| compound | symmetry | system | theory | remark | apparent defect formation energy at 300 °C, stoichiometric composition [eV] | Arrhenius formation energy at 300 °C in Mo-rich material (0.2 at.% excess Mo) [eV] | Arrhenius formation energy at 300 °C in Si-rich material (0.2 at.% excess Si) [eV] |
|---|---|---|---|---|---|---|---|
| MoSi2 | #139 | silicon on the molybdenum site | PBEsol + dilute-defect thermodynamics | not checked against measurements; may not be converged with the cell's size | 3.79 | 8.79 | 0.22 |